Calculated properties

1. Sc4N2O3 [No. 12]: DFT-PBEsol V/N 12.2 A^3/atom
2. magnesium orthogermanate [No. 227]: DFT-PBEsol formation enthalpy -2.45 eV atom⁻¹